Computed values

With ωB97X-D3(BJ), we obtain for gaseous SiF3(NEt2)⁻ (doublet, anion of: (diethylamino)trifluorosilane) (remark: the ion is at best metastable) a largest ∠F–Si–N of 109 deg.